Computed values

At the PET-OMat-S (machine-learned potential) level, half-Heusler NbFeBi (F-43m) shows a Hill shear modulus of 66.30 GPa, a polycrystalline Young's modulus (Hill) of 175.2 GPa, a c11 of 306.7 GPa, a c12 of 92.06 GPa, a c44 of 47.53 GPa and a Poisson's ratio (Hill) of 0.322.

At the GGA-PBEsol level, CuAu-ordered InGaP2 (P-4m2) shows an average volume per atom of 22.9 A^3/atom.

At the GFN1-xTB (tight binding) level, Ga4As3Bi (Pmm2, No. 25) (-0.75% equibiaxial strain in (001)) shows a strain energy of 0.690 meV atom⁻¹ and an average in-plane stress (tensile positive) of -0.524 GPa.

According to GGA-PBEsol, 21R-SiC (R3m) (-2% uniaxial strain along [1-100]) has a strain energy of 6.121 meV atom⁻¹ and an applied uniaxial stress (σ > 0 for tension) of -9.429 GPa.

At the GGA-PBE level, P2MoO8 (Pnnm) shows a formation energy of -1.94 eV per atom.

At the GFN1-xTB (tight binding) level, B3 AlP (+1.2% strain applied along the [110] axis) shows an average volume per atom of 21.6 A^3/atom.

At the LDA level, IrPtCoAl3 (P4mm, No. 99) (-1.6% strain applied along the [100] axis) shows a computed bandgap energy of 0.00 eV.

According to mBJ, In4AsP3 (Cc, No. 9) has a m_h* (harmonic average over directions) of 0.237 mₑ.

According to GGA-PBE, PbGeO4 (I41md, No. 109) has a density of 7.742 g/cm³, an average nearest-neighbour interatomic distance of 1.943 angstrom, a unit cell dimension a of 6.824 angstrom, a cell length c of 6.335 angstrom and an average Ge-site bond length (4 nearest neighbors) of 1.906 angstrom.

According to r²SCAN, CdAl2SnO6 (P-6m2, No. 187) (at 9 GPa) has a unit cell dimension a of 3.321 angstrom, a cell length c of 12.05 angstrom, a density of 5.499 g/cm³, an average nearest-neighbour interatomic distance of 1.963 angstrom and an average Al-site bond length (6 nearest neighbors) of 2.100 angstrom.

According to HSE06@PBE, SrPbCl4 (R-3m, No. 166) (+3% strain applied along the [11-20] axis) has a computed bandgap energy of 5.32 eV.

At the r²SCAN level, MgMn6Sn6 (P6/mmm) (spins alternating (10-11) planes) shows a magnetic moment of 0.00 μB per atom.